{"formula": "CaRuO4", "sg": "I41/amd, no. 141", "xc": "GGA-PBEsol", "net magnetic moment [μB/atom]": 0.0}
{"formula": "SrCuCrS3", "sg": "Cmcm", "case": "spins up-up-down", "xc": "HSE", "net magnetic moment [μB/atom]": 0.2}
{"formula": "VPtSe2Te2", "sg": "P-3m1, no. 164", "case": "same cell size and shape as TaPtSe2Te2", "xc": "HLE17", "net magnetic moment [μB/atom]": 0.2}
{"formula": "CsReCl6", "sg": "R-3m, no. 166", "case": "pressurized to 3 GPa", "xc": "PBEsol+SOC", "net magnetic moment [μB/atom]": 0.2}